| Compound | Space group | Case | Theory | Result |
|---|---|---|---|---|
| AuNiSb$_{2}$ | P$\bar{3}$m1 | - | r2SCAN | net magnetization 0.0 Bohr magnetons per atom |
| TaCu$_{3}$Te$_{4}$ | P$\bar{4}$3m | (110)-oriented surface | the study of adsorption in HSE06+D4 (starting from r²SCAN's structures) | CO adsorption energy (HSE06+D4) -1.33 eV |
| Ga2(SO4)(TeO3)(OH)2 | P21/m | - | r²SCAN+D4 | net magnetization 0.0 Bohr magnetons per atom |
| ScGeTe4 | Cmc21 | (041) surface | r²SCAN+D4 | surface energy 0.2 J/m2 |